First-principles data

We ran transition-state theory with Eckart tunneling on ωB97M-V//ωB97X-D3(BJ) on the gas-phase abstraction Ir(EtCp)(chd) + OH → Ir(cyclo[C(CH2CH2)CHCHCHCH])(chd) + H2O (chd: 1,3-cyclohexadiene) (remark: not checked against measurements) and found that its log10 of the rate constant in cm³ molecule⁻¹ s⁻¹ (100 °C, high-pressure limit) is -13.1, its log10 of the rate constant in cm³ molecule⁻¹ s⁻¹ (200 °C, high-pressure limit) is -13.2, its log10 of the rate constant in cm³ molecule⁻¹ s⁻¹ (300 °C, high-pressure limit) is -13.2 and its log10 of the rate constant in cm³ molecule⁻¹ s⁻¹ (400 °C, high-pressure limit) is -13.2.
When SiCl3I adsorbate on Ni-terminated δ-Ni2Si(100) (lattice axes b < a < c) is calculated with r2SCAN+rVV10//rev-vdW-DF2 (remark: the same calculation in rev-vdW-DF2 missed its lab check on binding energies), the harmonic free energy of adsorption at 10 Pa (200 °C) is -0.18 eV, the harmonic free energy of adsorption at 10 Pa (300 °C) is 0.08 eV and the harmonic free energy of adsorption at 10 Pa (400 °C) is 0.34 eV.
We ran HSE06 + Boltzmann transport with a constant mean free path on tetragonal Ta2Se8I (I422) (after r2SCAN structural relaxation) (remark: the same calculation in r2SCAN missed its lab check; without dispersion, so weakly bound layers or chains may lie too far apart; this method found a gap on its coarse mesh, which may be false; the mean Hall coefficient's sign depends on the scattering that is assumed; may not be converged; so anisotropic that a polycrystal's value can lie far from the mean; numerically unsure, as it hardly conducts in one direction) and found that its ordinary weak-field Hall coefficient at 295 K (negative if electron-like) (field along a) is 222 ×10⁻¹⁰ m³/C, its ordinary weak-field Hall coefficient at 295 K (negative if electron-like) (field along c) is 1760 ×10⁻¹⁰ m³/C and its ordinary weak-field Hall coefficient at 295 K (negative if electron-like) (averaged over directions) is 734 ×10⁻¹⁰ m³/C.
We ran PBE0-D3(BJ)//ωB97X-D3(BJ) on dissociative electron capture by gaseous TiOBr to give TiBr + O⁻ (remark: not checked against measurements) and found that its thermochemical threshold energy at 0 K is 5.41 eV.
We ran PBEsol on a supported Ir4 cluster on low-cristobalite SiO2(101) covered with OSiMe3 at 2.4 groups/nm² and OH at 2.4 groups/nm² (best structure from the search, no reaction with the substrate) (remark: the same calculation in r2SCAN+rVV10 missed its lab check; may include a change of the surface itself; an atom lies within the surface; rests on an intact structure that is metastable against reacting with the surface; the flat form isn't level) and found that its binding energy per atom against isolated adatoms (positive if bound) is 2.20 eV, its energy to detach one atom as an isolated adatom is 3.42 eV, its energy per atom relative to the bulk metal is 3.57 eV, its binding energy per atom against free atoms (positive if bound) is 4.80 eV and its energy to split into adsorbed clusters of 2 and 2 atoms is 5.90 eV.
When Hf0.5Zr0.5O2 in the tetragonal P42/nmc phase with 6.25% germanium substitution on the cation sublattice (lattice-matched to the polar phase's (111) plane under -2% biaxial strain, own minimum-energy orientation, cation disorder from a single Hf15Zr15Ge2O64 SQS) is calculated with PBEsol (remark: not checked against measurements; the tetragonal cell is distorted, and is tetragonal only on average), the mean optical permittivity is 5.26.
When H2O adsorbate on the unpassivated Ta-terminated θ-TaN(0001) surface (molecular adsorbate, areal density 1.12 nm⁻²) is calculated with r2SCAN+rVV10 (remark: this method missed its lab check; the surface is metastable, as it has a lower form; at best metastable, as a reacted form is lower in r2SCAN+rVV10), the adsorption energy (negative if bound) is -0.93 eV.
We ran RPBE//r2SCAN+rVV10 on the reaction 1/2 H2(g) → H(surface) on Al(100) surface carrying 18.9 adsorbed hydrogen atoms per nm², with no termination before adsorption (simulation cell with a 1.27 nm² cross-section parallel to the surface) (remark: r2SCAN+rVV10 missed its lab check) and found that its mean reaction energy (from zero up to this coverage) is 0.16 eV and its mean reaction energy (from 12.6 per nm² up to this coverage) is 0.20 eV.
We ran rev-vdW-DF2//r2SCAN+rVV10 on W(CO)6 on mixed F/NH-terminated β-Si3N4(0001), 6.0 F and 6.0 NH per nm² (molecular adsorbate, areal density 0.67 nm⁻²) (remark: not checked against measurements) and found that its adsorption energy (negative if bound) is -0.43 eV.
When CH3C(a) → CH3(a) + C(a), CoSi2(111), Si termination is calculated with optB88-vdW//rev-vdW-DF2 (remark: not checked against measurements; the surface itself rearranges), the reaction energy (each species adsorbed separately) is 0.52 eV.
We ran r2SCAN+rVV10 on the TiN/Al0.67Sc0.33N/TiN stack in short circuit ((0001)-oriented wurtzite film, Ti-terminated (111) electrodes) (8 cation planes thick, ordered alloy with zigzag chains of the rarer cation, at +1% biaxial strain, rock-salt TiN strained to fit the film, abrupt single-domain model, planes counted from the interface that the polarization points away from) (remark: not checked against measurements) and found that its mean cation Bader charge in cation plane 7 is 2.23 e and its mean cation Bader charge in cation plane 8 is 1.74 e.
When LiRhAl2 (Fm-3m) is calculated with RPBE (remark: not checked against measurements), the electron-phonon coupling constant λ is 0.403, the transport electron-phonon coupling constant λ_tr is 0.418 and the logarithmic average phonon energy ω_log is 18.7 meV.
We ran r2SCAN-D4//ωB97X-D3(BJ) on dissociative electron attachment to gas-phase GeHI yielding GeI⁻ + H (remark: not checked against measurements) and found that its thermochemical threshold energy at 0 K is 1.08 eV.
When V on C's site in 4H-SiC (P63mc) (4H polytype, quasi-cubic (k) C site, neutral, 3 unpaired electrons, V relaxed off the site, like an interstitial beside a vacancy) is calculated with HSE06 (partly with r2SCAN force constants) + T-matrix (remark: not checked against measurements; leaves out scattering by the defect's spin or reorientation; from a small supercell, whose images affect the defect strongly), the resonant phonon-scattering frequency is 5.7 THz.
When an O atom (neighbours Ga at 1.82 Å (which has 3 O), In at 2.12 Å (5 O), In at 2.43 Å (6 O); 3.49 Å from the defect) at an O vacancy holding one H (charge 0; as H on metal; the missing O was bonded to 2 In, 1 Ga and 1 Zn; nearest metals Zn at 1.9 Å, Ga at 1.9 Å, In at 2.0 Å, In at 2.4 Å and Zn at 3.2 Å) in amorphous InGaZnO4 (cooled at 3 K/ps) is calculated with HSE06 on r2SCAN geometries (remark: a learned potential made the glass; it may ionize in a larger cell; this form is never the stable one in HSE06), the net s spin on the atom (in its PAW sphere) is 0.005 electrons and the net p spin on the atom (in its PAW sphere) is 0.077 electrons.
We ran r2SCAN on W_i diffusion in hexagonal La2O3 (path: the lowest for long-range travel within one plane, charge +2) (remark: not checked against measurements) and found that its migration barrier at a hydrostatic volume change of -1.5% is 2.525 eV, its migration barrier at a hydrostatic volume change of +1.5% is 1.921 eV, its migration barrier at -2% biaxial strain in the (001) plane is 2.101 eV, its migration barrier at +2% biaxial strain in the (001) plane is 2.194 eV, its migration barrier at -1% strain under uniaxial stress along [100] in the most favourable orientation is 2.129 eV and its migration barrier at +1% strain under uniaxial stress along [100] in the most favourable orientation is 2.097 eV.